First-principles data

Q: What does r2SCAN meta-GGA give for Nb3Mo [Fm-3m]?
A: The ρph(300 K) along the best-conducting direction (r2SCAN, SOC-corrected where applicable) is 11.61 μΩ·cm.

Q: What does r2SCAN meta-GGA give for LaIn4 [Imma]?
A: The ρph(300 K) along the best-conducting direction (r2SCAN, SOC-corrected where applicable) is 30.09 μΩ·cm.

Q: What does r2SCAN meta-GGA give for Ti3GaC2 MAX phase (spin-orbit: if heavy)?
A: The ρph(300 K) along the best-conducting direction (r2SCAN, SOC-corrected where applicable) is 13.54 μΩ·cm, the ratio of worst-direction to best-direction resistivity in r2SCAN, after any SOC correction is 5.45, the electrical resistivity due to phonon scattering at 77 K in the Ziman approximation, using r2SCAN with any correction for spin-orbit interaction is 2.32 μΩ·cm, the relative increase in electron-phonon resistivity with temperature at room temperature in r²SCAN (spin-orbit correction included, if any) is 0.415 % per K, the Drude relaxation time at room temperature (r2SCAN, with any spin-orbit correction) is 20.5 fs and the plasma frequency (r2SCAN, with any SOC correction) is 3.58 eV.

Q: What does r2SCAN meta-GGA give for Sc3MgRh4 [R-3m]?
A: The ρph(300 K) along the best-conducting direction (r2SCAN, SOC-corrected where applicable) is 5.16 μΩ·cm.